{"compound": "hexagonal RuMoGe(11-20) surface", "space_group": "#187", "system": "6.3 Å film", "method": "HSEsol+SOC", "remark": "doubtful: it includes the strain energy of another functional's geometry", "surface energy [J/m2]": 2.7}
{"compound": "ZrTiCu", "space_group": "I4mm", "system": "(100) surface, 9.2 Å film", "method": "r2SCAN+SOC", "remark": "doubtful: it includes the strain energy of another functional's geometry", "surface energy [J/m2]": 2.1}
{"compound": "orthorhombic Zr3GeO(1 0 0) surface", "space_group": "#63", "system": "3.5 Å film", "method": "HSE06", "remark": "doubtful: it includes the strain energy of another functional's geometry", "surface energy [J/m2]": 1.7}
{"compound": "monoclinic Ag2Cr2SbS6(0 1 0) surface", "space_group": "#12", "system": "10.7 Å film", "method": "LDA", "remark": "doubtful: it includes the strain energy of another functional's geometry", "surface energy [J/m2]": 0.7}
{"compound": "V-phase AlSc2Si2(1 0 0) surface", "system": "19.6 Å film", "method": "r2SCAN+rVV10", "remark": "doubtful: it includes the strain energy of another functional's geometry", "surface energy [J/m2]": 1.7}
{"compound": "rhombohedral Al4RhYGe2(11-20) surface", "space_group": "#166", "system": "10.2 Å film", "method": "PBEsol", "surface energy [J/m2]": 1.4}
{"compound": "CoNi5", "space_group": "P4/mmm", "system": "(101) surface, 7.1 Å film", "method": "PBEsol", "surface energy [J/m2]": 2.7}
{"compound": "FePtPdNi", "space_group": "R3m", "system": "(11-20) surface, 5.3 Å film", "method": "r2SCAN", "surface energy [J/m2]": 2.0}
{"compound": "Ba2PtSi", "space_group": "R3m", "system": "(11-20) surface, 6.5 Å film", "method": "SevenNet-0 (machine-learned potential)", "surface energy [J/m2]": 0.3}
{"compound": "Co3PtNi2", "space_group": "P3m1", "system": "(11-20) surface, 3.8 Å film", "method": "PBEsol", "surface energy [J/m2]": 2.5}
{"compound": "YRh2Bi2", "space_group": "Pmmn", "system": "(010) surface, 4.7 Å film", "method": "PET-MAD-S 1.6 (machine-learned potential)", "surface energy [J/m2]": 0.7}
{"compound": "CsH", "space_group": "P63/mmc", "system": "(10-10) surface, 7.4 Å film", "method": "PBEsol", "surface energy [J/m2]": 0.2}
{"compound": "Cd3ZnS3Te", "space_group": "R3m", "system": "(11-20) surface, 12.4 Å film", "method": "HSE06", "remark": "doubtful: it includes the strain energy of another functional's geometry", "surface energy [J/m2]": 0.6}
{"compound": "cubic MnCs2Cl6(1 1 0) surface", "space_group": "#225", "system": "3.6 Å film", "method": "PBEsol+SOC", "remark": "doubtful: it includes the strain energy of another functional's geometry", "surface energy [J/m2]": 0.1}
{"compound": "Pt4Ni3Sn", "space_group": "I4/mmm", "system": "(100) surface, 7.8 Å film", "method": "r2SCAN", "remark": "doubtful: the cell isn't fully relaxed", "surface energy [J/m2]": 1.9}
{"compound": "LaRhGa3", "space_group": "I4mm", "system": "(100) surface, 4.3 Å film", "method": "PET-OMAD-S (machine-learned potential)", "surface energy [J/m2]": 1.1}
{"compound": "trigonal Zn2MgN2(11-20) surface", "space_group": "#164", "system": "9.9 Å film", "method": "r2SCAN", "surface energy [J/m2]": 1.7}
{"compound": "tetragonal HfO2(1 0 0) surface", "space_group": "#137", "system": "3.6 Å film", "method": "PET-OMat-S+D3(BJ) (machine-learned potential)", "remark": "doubtful: the cells may differ in a second way, such as a distortion that only some of them made, so their differences needn't come from the stated change", "surface energy [J/m2]": 1.2}
{"compound": "trigonal AsTe2(11-20) surface", "space_group": "#164", "system": "14.5 Å film", "method": "PBEsol", "surface energy [J/m2]": 0.4}
{"compound": "W8Ru", "space_group": "I4/mmm", "system": "(110) surface, 13.3 Å film", "method": "LDA", "remark": "doubtful: it includes the strain energy of another functional's geometry", "surface energy [J/m2]": 3.7}
{"compound": "rhombohedral GaVO2(11-20) surface", "space_group": "#166", "system": "8.3 Å film", "method": "PBEsol", "surface energy [J/m2]": 1.0}
{"compound": "monoclinic SnPd5(1 1 0) surface", "space_group": "#12", "system": "10.8 Å film", "method": "MS1", "remark": "doubtful: it includes the strain energy of another functional's geometry", "surface energy [J/m2]": 1.6}
{"compound": "rhombohedral Ni5PdCo(11-20) surface", "space_group": "#160", "system": "3.8 Å film", "method": "EAM (force field)", "surface energy [J/m2]": 2.0}
{"compound": "monoclinic PbO2(1 0 0) surface", "space_group": "#12", "system": "7.8 Å film", "method": "TM", "remark": "doubtful: it includes the strain energy of another functional's geometry", "surface energy [J/m2]": 0.8}
{"compound": "monoclinic Al2Sr3Ge4(1 1 0) surface", "space_group": "#12", "system": "7.9 Å film", "method": "r2SCAN+D3(BJ)", "surface energy [J/m2]": 0.9}
{"compound": "delta-Pd2Al3", "space_group": "P-3m1", "system": "(11-20) surface, 6.3 Å film", "method": "r2SCAN", "surface energy [J/m2]": 1.5}
{"compound": "tetragonal Zr5Te4(1 0 1) surface", "space_group": "#87", "system": "7.2 Å film", "method": "HSE06", "remark": "doubtful: it includes the strain energy of another functional's geometry", "surface energy [J/m2]": 1.2}
{"compound": "tetragonal Cu4Au(1 1 0) surface", "space_group": "#139", "system": "3.8 Å film", "experiment": "Cu0.8Au0.2 (alloy): mean surface energy 1.16 J/m² (1123 K)", "method": "OFR2", "remark": "doubtful: it includes the strain energy of another functional's geometry", "surface energy [J/m2]": 1.5}
{"compound": "orthorhombic CaHOF(0 1 0) surface", "space_group": "#31", "system": "11.1 Å film", "method": "rVV10", "remark": "doubtful: it includes the strain energy of another functional's geometry", "surface energy [J/m2]": 0.6}
{"compound": "tetragonal SnRh2Fe(1 0 0) surface", "space_group": "#139", "system": "8.2 Å film", "method": "SevenNet-0 (machine-learned potential)", "surface energy [J/m2]": 1.4}
{"compound": "monoclinic Y2MgTe4(0 1 0) surface", "space_group": "#12", "system": "8.5 Å film", "method": "r2SCAN", "surface energy [J/m2]": 0.5}
{"compound": "tetragonal Nb2TiAs(1 0 0) surface", "space_group": "#82", "system": "10.2 Å film", "method": "optB88-vdW", "remark": "doubtful: it includes the strain energy of another functional's geometry", "surface energy [J/m2]": 2.2}